{"formula": "ZnO (P63mc) with I on 6.25% of the O sites (2.6×10²¹ cm⁻³)", "case": "periodic array of neutral dopants, at the undoped r2SCAN lattice, no spin-orbit coupling", "xc": "TASK on r²SCAN geometries", "remark": "not checked against measurements", "theoretical band gap of the undoped host [eV]": 2.068}
{"formula": "C2/m β-Ga2O3 with 8.33% Al-for-Ga substitution (3.2×10²¹ dopants per cm³)", "case": "dopants: neutral and periodic, site neighbors: 6 O, lattice: undoped r2SCAN, site symmetry: m, SOC: off", "xc": "TASK on r²SCAN geometries", "remark": "not checked against measurements", "theoretical band gap of the undoped host [eV]": 4.060}
{"formula": "arsenic-doped 2H-WS2 (P63/mmc) at a doping level of 5.7×10²⁰ atoms/cm³ (1.56% S-site substitution)", "case": "layered bulk, neutral dopants in a periodic supercell, undoped r2SCAN+rVV10 lattice parameters, without SOC", "xc": "r²SCAN on r²SCAN+rVV10 geometries", "remark": "not checked against measurements", "theoretical band gap of the undoped host [eV]": 1.149}
{"formula": "Ge (Fd-3m) with In on 1.56% of the Ge sites (6.8×10²⁰ cm⁻³)", "case": "periodic array of neutral dopants, at the undoped r2SCAN lattice, no spin-orbit coupling, conduction band edge taken at L", "xc": "LAK on r²SCAN geometries", "remark": "not checked against measurements", "theoretical band gap of the undoped host [eV]": 0.754}
{"formula": "GaN:Zn (P6₃mc) with [Zn] = 6.1×10²⁰ cm⁻³ (1.39% of Ga sites)", "case": "periodically repeated neutral dopants, lattice constants fixed at the undoped r2SCAN values, no SOC", "xc": "TASK on r²SCAN geometries", "remark": "not checked against measurements", "theoretical band gap of the undoped host [eV]": 2.982}
{"formula": "2H-phase WSe2 (P63/mmc) with 3.12% V-for-W substitution (dopant concentration 5.0×10²⁰ cm⁻³)", "case": "layered bulk, neutral dopants in a periodic supercell, undoped r2SCAN+rVV10 lattice parameters, without SOC", "xc": "r²SCAN on r²SCAN+rVV10 geometries", "remark": "not checked against measurements", "theoretical band gap of the undoped host [eV]": 1.136}
{"formula": "Ga-doped Si3Ge (P-4m2, 2.08% of Si sites substituted, 7.5×10²⁰ cm⁻³)", "case": "ordered alloy, periodic array of neutral dopants, site beside 2 Si and 2 Ge, at the undoped r2SCAN lattice, site symmetry mm2, no spin-orbit coupling", "xc": "HSE06 on r²SCAN geometries", "remark": "not checked against measurements", "theoretical band gap of the undoped host [eV]": 0.907}
{"formula": "Ge-site-doped SiGe (F-43m) with 8.7×10²⁰ In atoms per cm³ (3.7% of that sublattice)", "case": "ordered alloy, periodic dopants in charge state q = 0, undoped lattice parameters from r2SCAN, w/o SOC", "xc": "TASK on r²SCAN geometries", "remark": "not checked against measurements", "theoretical band gap of the undoped host [eV]": 1.105}
{"formula": "SiGe:N (F-43m, [N] = 1.5×10²¹ cm⁻³, 6.25% of the Si sublattice)", "case": "ordered alloy, periodic dopants in charge state q = 0, undoped lattice parameters from r2SCAN, w/o SOC", "xc": "HSE06 on r²SCAN geometries", "remark": "not checked against measurements", "theoretical band gap of the undoped host [eV]": 1.091}
{"formula": "Y-doped ZnO (P63mc, 6.25% of Zn sites substituted, 2.6×10²¹ cm⁻³)", "case": "periodically repeated neutral dopants, lattice constants fixed at the undoped r2SCAN values, no SOC", "xc": "DFT-r2SCAN", "remark": "not checked against measurements", "theoretical band gap of the undoped host [eV]": 1.232}
{"formula": "In2O3:Ge (Ia-3, 6.25% of In sites, [Ge] = 1.9×10²¹ cm⁻³)", "case": "periodically repeated neutral dopants, site with 6 O neighbors and point symmetry -3, r2SCAN lattice constants of the pristine host, no SOC", "xc": "HSE06 on r²SCAN geometries", "remark": "not checked against measurements", "theoretical band gap of the undoped host [eV]": 2.587}
{"formula": "nitrogen-doped 2H-WS2 (P63/mmc) at a doping level of 5.7×10²⁰ atoms/cm³ (1.56% S-site substitution)", "case": "layered bulk, neutral dopants in a periodic supercell, undoped r2SCAN+rVV10 lattice parameters, without SOC", "xc": "r²SCAN on r²SCAN+rVV10 geometries", "remark": "not checked against measurements", "theoretical band gap of the undoped host [eV]": 1.149}